DFT results

| Compound | System | Method | Remark | Result |
|---|---|---|---|---|
| Si at the Σ11 (332)[1-10] STGB in bcc Mo | replacing Mo at the most open boundary site, coverage of one solute atom per 0.93 nm² | r²SCAN | this method missed its lab check | solute binding energy relative to a substitutional site in bulk Mo, negative if bound 0.05 eV |
| Ru at the Mo(110)/β-Si<sub>3</sub>N<sub>4</sub>(0001) coincidence interface | substitutional solute on the Mo sublattice at 1.2 Å from the interfacial plane, 1.05 nm² per solute, 15:2 supercell matching, rotation 19.5°, in-plane strain in Si<sub>3</sub>N<sub>4</sub> of 3.6% and 1.5% | r²SCAN | not checked against measurements; an idealized interface, with no sites tried inside the Si3N4 | solute binding energy relative to a substitutional site in bulk Mo, negative if bound -1.38 eV |
| F segregated to the coincidence interface between Mo(110) and N-terminated wurtzite AlN(000-1) | areal solute density 1/0.84 nm⁻², commensurate 6:5 surface cells, θ = 19.5°, ε(AlN) = 1.4%, -0.6% | GGA-PBEsol | not checked against measurements; an idealized interface, with no sites tried inside the AlN | E<sub>seg</sub> at the most favorable segregation site, relative to a substitutional site in bulk Mo (negative if bound) -3.05 eV |
| sulfur at the coincidence-lattice interface between the (110) face of Mo and the (001) face of TiN | lowest-energy interstitial site, 1 solute per 0.84 nm², 12:10 surface-cell coincidence, twist 26.2°, TiN strain -1.9% and -4.1% | r²SCAN | not checked against measurements; an idealized interface, with no sites tried inside the TiN | solute binding energy relative to a substitutional site in bulk Mo, negative if bound -3.48 eV |
| W at the coincidence boundary between Mo (110) and Ti (0001) | 1 solute per 1.05 nm², 15:14 surface unit cell match, twist angle 0.4°, Ti strain 1.4% and -0.6% | GGA-PBEsol | not checked against measurements; an idealized interface, with no sites tried inside the Ti; the partner has distorted; a lower, rearranged form isn't counted | E<sub>seg</sub> at the most favorable segregation site, relative to a substitutional site in bulk Mo (negative if bound) -0.77 eV |
| Ti at the Mo(110)/TaN(0001) coincidence interface with Ta-terminated WC-type TaN | most open Mo site, solute density 1/1.05 nm⁻², coincidence cell 15:14, twist 0.4°, ε(TaN) = 1.4%, -0.7% | r²SCAN | not checked against measurements; an idealized interface, with no sites tried inside the TaN | solute binding energy relative to a substitutional site in bulk Mo, negative if bound 0.28 eV |
| Cu impurity at the Mo(110)/bcc-Ta(110) coincidence-site-lattice interface | substituting on the most open Mo site, one solute atom per 0.63 nm², matched at 9:8 surface cells, rotated by 19.5°, Ta strained by 1.1% and 1.1% | r²SCAN | not checked against measurements; an idealized interface, with no sites tried inside the Ta; an atom of the conductor has entered the other material | solute binding energy relative to a substitutional site in bulk Mo, negative if bound -0.80 eV |
| Nb at the coincidence boundary between Mo (110) and Ru (0001) | substituting on the most compressed Mo site, one solute atom per 1.05 nm², matched at 15:16 surface cells, rotated by 24.7°, Ru strained by 3% and 0.9% | r²SCAN | not checked against measurements; an idealized interface, with no sites tried inside the Ru | solute binding energy relative to a substitutional site in bulk Mo, negative if bound 0.03 eV |